Computed values

baddeleyite-type HfO₂, oxygen divacancy, charge 0, on the O site with 4 Hf at 2.14 to 2.25 Å, atom: Hf with 5 O at 2.04 to 2.21 Å, 2.2 Å from the defect by HSE06 ΔSCF on r²SCAN geometries (remark: such values missed their lab check, which had only other elements; the frozen core may make Hf's shifts 10 to 20% too large) → Hf 4f XPS chemical shift relative to the defect-free host -1.03 eV
amorphous HfO2 on amorphous SiO2 (model 2), Hf atom (bonded to 7 O at 1.99 to 2.45 Å; 0.6 Å into the amorphous HfO2 from the interface) in a stack by HSE06 ΔSCF (remark: atoms' shifts narrowly missed their lab check; one small model of the interface; the frozen core made Hf's shifts 21% too large in test molecules) → Hf 4f CLS vs. mean BE inside a-HfO₂ 0.45 eV